Calculated properties

Q: What does LDA give for a neutral tungsten-on-titanium antisite defect in TiNbWAl (F$\bar{4}$3m, cubic) (32-atom cell, μ$_{i}$ = μ$_{i}$(pure element)) (remark: doubtful: it includes the strain energy of another functional's geometry)?
A: The defect formation energy is 1.35 eV.

Q: What does LDA give for a neutral vacancy on the lanthanum sublattice (site 2 of 4) in H-type La$_{2}$Si$_{2}$O$_{7}$ (44-atom cell, μ$_{i}$ = μ$_{i}$(pure element)) (remark: doubtful: it includes the strain energy of another functional's geometry)?
A: The defect formation energy is 15.02 eV.